Computed values

Mo3NbC2N2 (Pmm2, #25) | DFT (PBEsol) | volumetric mass density: 8.819 g/cm^3 | mean nearest-neighbour (NN) spacing: 2.170 Å | lattice parameter a: 2.898 Å | unit-cell edge length b: 5.614 Å | unit cell dimension c: 5.009 Å | ⟨d_NN⟩ (Mo site, 6-fold coordination): 2.176 Å
wurtzite CuI (P63mc) | r2SCAN meta-GGA | volumetric mass density: 5.798 g/cm^3 | mean nearest-neighbour (NN) spacing: 2.603 Å | lattice parameter a: 4.244 Å | unit cell dimension c: 6.994 Å | ⟨d_NN⟩ (I site, 4-fold coordination): 2.607 Å [experimental value: a = 4.31 Å (β (wurtzite), high-temperature phase, stable 402-440 C, high-temperature X-ray diffraction); CuI (F-43m): density = 5.62 g/cm³ (288 to 298 K)]
BaSrNb2O6 (Fm-3m), +1.5% biaxial strain in the (001) plane | DFT-LDA | volumetric mass density: 6.363 g/cm^3 | mean nearest-neighbour (NN) spacing: 2.181 Å | minimum distance from Nb to its nearest neighbors: 1.991 Å | first-shell Nb bond distance (max.): 2.037 Å | strain perpendicular to the (001) plane: -0.782 %
cubic perovskite TaKO3 | r2SCAN meta-GGA | volumetric mass density: 7.006 g/cm^3 | mean nearest-neighbour (NN) spacing: 2.160 Å | lattice parameter a: 3.990 Å | ⟨d_NN⟩ (K site, 6-fold coordination): 2.821 Å [experimental value: density = 6.97 g/cm³ (perovskite), a = 3.989 Å (single crystal)]
InBe3 (P-6m2, #187) | DFT (PBEsol) | volumetric mass density: 4.449 g/cm^3 | mean nearest-neighbour (NN) spacing: 2.380 Å | lattice parameter a: 2.833 Å | unit cell dimension c: 7.618 Å | ⟨d_NN⟩ (In site, 12-fold coordination): 2.821 Å
Nb2LiNaS6 (R32, #155) | DFT (PBE) | volumetric mass density: 3.298 g/cm^3 | mean nearest-neighbour (NN) spacing: 2.470 Å | lattice parameter a: 6.579 Å | unit cell dimension c: 16.45 Å | mean radius of the first coordination shell around the sulfur site: 2.451 Å
Zn2Pb2SeTe3 (Pmmm, #47) | r2SCAN meta-GGA | volumetric mass density: 7.389 g/cm^3 | mean nearest-neighbour (NN) spacing: 2.986 Å | lattice parameter a: 4.266 Å | unit-cell edge length b: 6.185 Å | unit cell dimension c: 8.577 Å | ⟨d_NN⟩ (Zn site, 6-fold coordination): 3.047 Å
SnSc2BaO6 (R32, #155) | DFT (PBE) | volumetric mass density: 5.266 g/cm^3 | mean nearest-neighbour (NN) spacing: 2.070 Å | lattice parameter a: 5.745 Å | unit cell dimension c: 14.63 Å | ⟨d_NN⟩ (Sn site, 3-fold coordination): 2.010 Å